Computed values

PBEsol on HSE06 geometries predicts that Al on Hf's site next to Y on Hf's site in monoclinic HfO2 (space group P21/c) (charge -1, spin 1/2, about C1 symmetry, nucleus: Hf with 7 O at 2.02 to 2.31 Å, 2.14 Å from the atom with the most spin) (remark: this charge is never the stable one; the isotropic part lacks core polarization) has a ¹⁷⁷Hf isotropic hyperfine parameter a_iso of -15.2 MHz and a dipolar ¹⁷⁷Hf hyperfine coupling constant T (A∥ = a_iso + 2T) of 0.94 MHz.